Computed values

At the ωB97X-D3(BJ) level, gaseous c-C4H6F2 (name: 1,1-difluorocyclobutane) shows a C-F bond length of 1.368 Å, a shortest C-C bond length of 1.528 Å, a longest C-C bond length of 1.553 Å and a C-H bond length of 1.090 Å.
According to ωB97X-D3(BJ), gaseous CF3CH2I (name: 1,1,1-trifluoro-2-iodoethane) has a C-F bond length of 1.349 Å, a C-C distance of 1.512 Å, a C-H bond length of 1.087 Å and a C-I bond length of 2.112 Å.
According to ωB97X-D3(BJ), gaseous CF3CO (name: trifluoroacetyl radical) has a C-F bond length of 1.332 Å, a C-C distance of 1.568 Å and a C-O bond length of 1.167 Å.
At the ωB97X-D3(BJ) level, gaseous C2HF5⁺ (doublet, cation of: pentafluoroethane) shows a C-F bond length of 1.277 Å, a C-H bond length of 1.098 Å and a C-C distance of 2.075 Å.